Relaxed structures from a DFT study of a free-standing 1.49 nm diameter [10-10] nanowire of WC (P-6m2); 84 atoms per repeat

They can include metastable forms, forms that only their symmetry keeps from distorting, and reference structures, such as a clean host or a free molecule. Many lattices were held, and may come from another functional.

A wire (42 C and 42 W atoms), relaxed in PBEsol:
84
Lattice="5.0513 0 0 0 25.8 0 0 -12.9 22.3435" pbc="T F F"
W 4.909 6.45 4.813
C 3.444 5.005 4.887
C 3.444 7.895 4.887
W 4.959 3.624 4.951
W 4.959 9.276 4.951
W 2.486 6.45 6.145
C 0.844 2.265 6.164
W 2.562 3.599 6.209
C 0.825 5.027 6.153
C 0.825 7.873 6.153
W 2.562 9.301 6.209
C 0.844 10.635 6.164
W 5.017 0.964 7.527
W 5.017 11.936 7.527
C 3.334 5.042 7.633
W 5.033 6.45 7.623
C 3.334 7.858 7.633
C 3.409 2.262 7.695
W 5.042 3.668 7.653
W 5.042 9.232 7.653
C 3.409 10.638 7.695
C 0.89 -0.281 8.736
C 0.89 13.181 8.736
W 2.554 0.801 9.033
W 2.554 12.099 9.033
C 0.827 2.214 9.052
W 2.526 3.625 9.075
C 0.835 5.057 9.074
W 2.509 6.45 9.06
C 0.835 7.843 9.074
W 2.526 9.275 9.075
C 0.827 10.686 9.052
C 3.327 -0.334 10.476
W 0.034 0.727 10.467
C 3.371 2.225 10.514
W 5.044 3.611 10.517
C 3.378 5.038 10.506
W 5.049 6.45 10.51
C 3.378 7.862 10.506
W 5.044 9.289 10.517
C 3.371 10.675 10.514
W 0.034 12.173 10.467
C 3.327 13.234 10.476
C 0.849 2.2 11.945
W 2.527 3.614 11.943
W 2.524 6.45 11.942
W 2.527 9.286 11.943
C 0.849 10.7 11.945
W 2.545 0.762 11.966
C 0.849 5.037 11.951
C 0.849 7.863 11.951
W 2.545 12.138 11.966
C 0.819 -0.352 12.104
C 0.819 13.252 12.104
W 0.031 0.828 13.434
C 3.38 2.212 13.4
W 0.012 3.63 13.382
C 3.369 5.057 13.377
W 5.042 6.45 13.393
C 3.369 7.843 13.377
W 0.012 9.27 13.382
C 3.38 10.688 13.4
W 0.031 12.072 13.433
C 0.924 2.25 14.781
W 2.531 3.675 14.801
C 0.817 5.035 14.825
W 2.515 6.45 14.83
C 0.817 7.865 14.825
W 2.531 9.225 14.801
C 0.924 10.65 14.781
W 2.557 1.03 14.905
W 2.557 11.87 14.905
C 3.326 2.241 16.314
W 0.041 3.601 16.255
C 3.363 5.03 16.294
W 5.032 6.45 16.308
C 3.363 7.87 16.294
W 0.041 9.299 16.255
C 3.326 10.659 16.314
W 2.47 3.661 17.528
W 2.47 9.239 17.528
C 0.913 4.99 17.561
W 2.39 6.45 17.629
C 0.913 7.91 17.561

A wire (42 C and 42 W atoms), relaxed in r2SCAN:
84
Lattice="5.0513 0 0 0 25.8 0 0 -12.9 22.3435" pbc="T F F"
C 3.433 4.998 4.844
W 4.902 6.45 4.774
C 3.433 7.902 4.844
W 4.937 3.604 4.918
W 4.937 9.296 4.917
C 0.831 2.242 6.119
C 0.816 5.019 6.112
W 2.478 6.45 6.114
C 0.816 7.881 6.112
C 0.831 10.658 6.119
W 2.561 3.589 6.18
W 2.561 9.312 6.18
W 5.016 0.943 7.505
W 5.016 11.957 7.505
W 5.04 3.657 7.63
C 3.33 5.035 7.612
W 5.031 6.45 7.603
C 3.33 7.865 7.612
W 5.04 9.243 7.63
C 3.401 2.246 7.668
C 3.401 10.654 7.668
C 0.908 -0.31 8.684
C 0.908 13.21 8.684
W 2.561 0.773 9.022
C 0.825 2.198 9.036
W 2.508 6.45 9.046
C 0.825 10.702 9.036
W 2.561 12.127 9.022
W 2.526 3.611 9.063
C 0.832 5.051 9.061
C 0.832 7.849 9.061
W 2.526 9.289 9.062
C 3.347 -0.362 10.473
W 0.044 0.698 10.452
C 3.373 2.211 10.506
W 5.047 3.599 10.513
C 3.376 5.031 10.504
W 5.05 6.45 10.507
C 3.376 7.869 10.504
W 5.047 9.301 10.513
C 3.373 10.689 10.505
W 0.044 12.202 10.452
C 3.347 13.262 10.473
C 0.849 2.18 11.942
W 2.53 3.598 11.949
W 2.526 6.45 11.949
W 2.53 9.302 11.949
C 0.849 10.72 11.942
W 2.549 0.727 11.952
C 0.85 5.029 11.957
C 0.85 7.871 11.957
W 2.549 12.173 11.952
C 0.83 -0.387 12.14
C 0.83 13.287 12.14
W 0.03 0.796 13.443
C 3.38 2.187 13.415
W 0.015 3.614 13.396
C 3.369 5.049 13.394
W 5.043 6.45 13.409
C 3.369 7.85 13.394
W 0.015 9.286 13.396
C 3.38 10.713 13.415
W 0.03 12.104 13.443
C 0.927 2.226 14.802
W 2.535 3.663 14.824
C 0.815 5.025 14.848
C 0.815 7.874 14.848
W 2.535 9.237 14.824
C 0.927 10.674 14.802
W 2.517 6.45 14.852
W 2.575 1.026 14.956
W 2.575 11.874 14.956
W 0.05 3.589 16.29
C 3.355 5.022 16.334
W 5.028 6.45 16.34
C 3.355 7.878 16.334
W 0.05 9.31 16.29
C 3.338 2.218 16.367
C 3.339 10.681 16.367
W 2.449 3.651 17.567
C 0.901 4.987 17.606
C 0.901 7.913 17.606
W 2.449 9.249 17.567
W 2.388 6.45 17.67

A wire (42 C and 42 W atoms, net moment 2.9 μB), relaxed in r2SCAN:
84
Lattice="5.0513 0 0 0 25.8 0 0 -12.9 22.3435" pbc="T F F"
C 3.437 5.005 4.84
W 4.918 6.453 4.767
C 3.437 7.903 4.842
W 4.932 3.602 4.926
W 4.932 9.305 4.93
C 0.841 2.243 6.115
C 0.818 5.025 6.114
W 2.485 6.453 6.108
C 0.819 7.881 6.116
C 0.842 10.664 6.12
W 2.563 3.594 6.177
W 2.564 9.312 6.181
W 5.011 0.953 7.495
W 5.012 11.949 7.499
W 5.043 3.661 7.63
C 3.331 5.037 7.611
W 5.032 6.452 7.605
C 3.331 7.867 7.613
W 5.044 9.242 7.634
C 3.401 2.252 7.67
C 3.401 10.654 7.675
C 0.899 -0.307 8.668
C 0.896 13.208 8.677
W 2.552 0.772 9.019
C 0.825 2.202 9.035
W 2.51 6.451 9.047
C 0.826 10.7 9.039
W 2.551 12.131 9.028
W 2.528 3.612 9.062
C 0.83 5.054 9.062
C 0.831 7.849 9.064
W 2.529 9.29 9.065
W 0.041 0.699 10.446
C 3.338 -0.36 10.46
C 3.371 2.211 10.507
W 5.048 3.6 10.514
C 3.376 5.032 10.505
W 5.05 6.45 10.51
C 3.377 7.868 10.506
W 5.048 9.3 10.517
C 3.372 10.69 10.512
W 0.041 12.2 10.453
C 3.335 13.26 10.471
C 0.85 2.179 11.943
W 2.53 3.598 11.949
C 0.851 10.718 11.946
W 2.551 0.729 11.954
C 0.85 5.028 11.958
W 2.527 6.449 11.952
C 0.851 7.87 11.96
W 2.532 9.3 11.951
W 2.548 12.17 11.961
C 0.824 -0.39 12.119
C 0.816 13.283 12.123
W 0.029 0.784 13.425
C 3.378 2.181 13.415
W 0.014 3.611 13.396
C 3.369 5.049 13.396
W 5.046 6.448 13.412
C 3.37 7.848 13.398
W 0.017 9.285 13.398
C 3.38 10.716 13.417
W 0.038 12.109 13.445
C 0.916 2.23 14.803
W 2.539 3.663 14.824
C 0.817 5.024 14.849
W 2.54 9.236 14.825
C 0.92 10.66 14.809
W 2.521 6.448 14.855
C 0.819 7.872 14.85
W 2.549 11.88 14.946
W 2.548 1.03 14.959
W 0.052 3.588 16.291
C 3.36 5.02 16.339
C 3.362 7.875 16.339
W 0.053 9.308 16.289
C 3.36 2.214 16.359
W 5.032 6.448 16.351
C 3.34 10.681 16.361
W 2.434 3.628 17.553
C 0.91 4.991 17.62
C 0.916 7.908 17.614
W 2.447 9.267 17.557
W 2.405 6.448 17.681
